Task: estimate the r²SCAN result for BaAg₂GeSe₃S (Cm, No. 8) ((010) plane strained biaxially by +1.5%).
Answer: d_max from Ag to its first coordination shell 2.726 Å and (010) out-of-plane strain -1.193 %

Task: estimate the HSE result for silver thioarsenate (Pmn2₁, No. 31) ((100) plane strained biaxially by +2%).
Answer: d_max from Ag to its first coordination shell 2.617 Å and (100) out-of-plane strain -2.158 %